[harmonic transition-state theory on optB88-vdW//rev-vdW-DF2] the reaction Pt(CH3)3* → Pt(CH3)2* + CH3* on Si-terminated PtSi(011) (axes b < a < c) (remark: the same calculation in rev-vdW-DF2 missed its lab check on barriers; no saddle was found on the path): log10 of the forward rate constant in s⁻¹ (200 °C) = 13.0, log10 of the forward rate constant in s⁻¹ (300 °C) = 13.1, log10 of the forward rate constant in s⁻¹ (400 °C) = 13.1
[r2SCAN ΔSCF on r2SCAN+rVV10 geometries] OH-terminated amorphous InGaZnO4 (6.9 OH nm⁻²), Ga atom (bonded to 3 C, and to O of the surface) of intact adsorbed GaMe3, coverage 0.86 per nm² (remark: its lab check passed, but had no case like this; one small patch, and a learned potential made the glass; the surface is metastable, as it has a lower form; its calibration, in a metal, may not carry over; at best metastable, as a reacted form is lower): core-level Ga 2p3/2 binding energy (from the vacuum level of the adsorbate-free surface, calibrated to one measured line) = 1121.06 eV